Simulation summary

| formula | symmetry | theory | remark | formation energy [eV atom⁻¹] |
|---|---|---|---|---|
| Ba2Pd6GeAs | R-3m | HSE06 | doubtful: it includes the strain energy of another functional's geometry | -0.8 |